Within harmonic transition-state theory on rev-vdW-DF2, *Rh(CH2CHCH2)3 → *Rh(CH2CHCH2)2(CH2CHCH) + *H on CH2CHCH2*-precovered Rh(111), 1.9 CH2CHCH2* nm⁻² (surface cell area 1.57 nm²) (remark: this method missed its lab check on clean surfaces' barriers; the barrier may be far too high, as the path may not begin at the reactant's lowest pose; any barrier to entering the layer is left out; may be too fast, as any rise to the separated fragments isn't counted) is found to have a log10 of the reactive sticking probability at 300 °C, assuming no blocking by the layer of 0.0.
Within r²SCAN+rVV10, a neutral Ga atom on Ge's site in clean Ge(111)-2×2 with adatoms (1.66 nm² cell) is found to have a mean length of the Ga atom's bonds to the host (in an adatom's place) of 2.63 Å, a mean length of the Ga atom's bonds to the host (in the top atomic layer (a site that bears an adatom)) of 2.56 Å, a mean host–Ga bond length for substitutional Ga at a threefold site in the top atomic layer of 2.39 Å, a mean Ga–host bond length d_avg at a site in the second atomic layer of 2.46 Å, a mean Ga–host bond distance with Ga in the 3rd atomic layer of 2.41 Å and a mean bond length ⟨d(Ga–host)⟩ for Ga at a site in the 6th atomic layer of 2.43 Å.
Within RPBE//rev-vdW-DF2, the reaction MoBr4(g) + 3 SiH4(g) → MoSi2(s) + SiBr4(g) + 6 H2(g) (remark: this method missed its lab check, putting depositions too far uphill) is found to have a reaction energy (electronic) of -2.99 eV, a reaction free energy at 200 °C with each gas at 1 bar of -4.31 eV, a reaction free energy at 300 °C with each gas at 1 bar of -4.54 eV and a reaction free energy at 400 °C with each gas at 1 bar of -4.80 eV.
Within HSE06, a Mn substitutional on Si in sinoite (disilicon dinitride oxide) (charge state -2, total spin 5/2, approximate point group C1) is found to have a total spin population on the Mn atoms of 4.54 electrons, a total spin population on the N atoms of 0.25 electrons, a total spin population on the O atoms of 0.11 electrons and a total spin population on the Si atoms of 0.10 electrons.